We ran r2SCAN+rVV10 on the ligand transfer F* + Ga(NMe2)3 → NMe2* + GaF(NMe2)2, which hands NMe2 to a top Zr atom (originally bonded to 5 F and 3 O) on fluorinated monoclinic ZrO2(-111) surface at a F coverage of 18.0 nm⁻² (in-plane supercell area: 1.33 nm2) (remark: the starting site has a lower form; the surface is metastable, as it has a lower form) and found that its length of the new N-Zr bond in the product is 1.98 Å.